Simulation summary

At the r²SCAN level, Sc5MgAl4 in P4/mmm shows an elongation of the Wulff polyhedron of 1, a flatness of the crystal's equilibrium form of 1.18, an area fraction of the dominant facet family in the Wulff shape of 43 %, a weighted surface energy of the Wulff shape of 1.344 J m⁻², an E_form (5 nm NP) of -0.181 eV atom⁻¹ and a sphericity of the Wulff shape of 0.94.

At the r²SCAN level, Ca2BeN2 in P2_1/c shows an ion-clamped dielectric constant (r²SCAN) of 5.19.

At the r²SCAN level, Sr4SnO6 in Cmce shows a shear modulus μ of 57 GPa and a modulus of elasticity of 146 GPa.

According to r2SCAN+rVV10, HgZn3S4 in Pmn2_1 has a density ρ of 5.26 g/cm³, a decomposition energy (negative if stable) of 18 meV per atom and an energy of cohesion of 3.02 eV atom⁻¹.

At the r2SCAN+rVV10 level, Hf3GeO8 in I-42m shows a shear modulus μ of 61 GPa and a modulus of elasticity of 167 GPa.

According to r²SCAN, Ni2HfSi in P6_3/mmc has a bulk elastic modulus of 197 GPa.

At the r²SCAN level, a (010)-oriented surface of YScZn in Pnma (remark: on (010), nearest to Sc) shows a NH3 dissociation barrier relative to the adsorbed molecule at the r2SCAN level of 0.42 eV, a r2SCAN dissociative adsorption energy of NH3 (adjacent fragments) of -3.55 eV and a r²SCAN transition state energy for dissociative chemisorption of NH3 of -0.585 eV.

At the r2SCANh level, La17Bi6InO36 in P1 (remark: with spin-orbit coupling) shows a decomposition energy (negative if stable) of 86 meV per atom.

At the r²SCAN level, NbMo in Cmmm (remark: 55% if the elements aren't told apart) shows an area fraction of the dominant facet family in the Wulff shape of 37.2 %.

At the r²SCAN level, MnCoSn4 in I422 shows a volume of 19.5 Å3/atom.

At the r²SCAN level, the Ag_i defect in Li3BS3 in Pnma shows a binding energy (BE) of one additional Ag atom of -2.44 eV, a V(host + one Ag atom) − V(host) of 5.4 Å³ and an Ag-induced change in net cell magnetic moment (one atom added) of 1 Bohr magnetons.

According to r2SCAN+U, NiS2O6F2 in P-3 has a sliding barrier ΔE_slide of 1.75 meV Å⁻² and an interlayer slip barrier (harder-to-shear interface if there are two) of 1.75 meV Å⁻².

According to r2SCAN+rVV10, Hf6OsMo11O48 in Cm (remark: the magnetic order is undecided) has a magnetic moment per atom of 0.03 μB/atom.

According to GGA-PBEsol, the (021) surface of HfPtZn in Cmcm has an E_vac − E_F of 3.63 eV.

At the r²SCAN level, a (112)-oriented surface of HfNb2Re in Immm shows a surface energy σ of 2.42 J m⁻².

According to r²SCAN, a (100)-oriented surface of FeRh6Al3 in P2_1/m has a surface energy σ of 2.33 J m⁻².